Computed values

Task: estimate the PBEsol on HSE06 geometries result for a Ni_Sn center in rutile stannic oxide (charge +1, spin 1/2, about C2v symmetry, nucleus: Sn with 6 O at 2.02 to 2.30 Å, 2.3 Å from the atom with the most spin, mean of 2 alike) (remark: the isotropic part lacks core polarization).
Answer: isotropic component of the tin-119 hyperfine tensor 92.0 MHz and axial component b of the tin-119 hyperfine tensor (A∥ = A_iso + 2b) 2.99 MHz

Task: estimate the DD-PBE0 on HSE06 geometries result for a Sn_Hf-Al_Hf pair in monoclinic hafnium dioxide (charge 0, spin 1/2, about C1 symmetry, nucleus: Sn with 7 O at 2.03 to 2.37 Å, part of the defect, 2.28 Å from the atom with the most spin) (remark: a lower, rearranged state exists; the isotropic part lacks core polarization).
Answer: isotropic component of the tin-119 hyperfine tensor 77.3 MHz and axial component b of the tin-119 hyperfine tensor (A∥ = A_iso + 2b) 4.02 MHz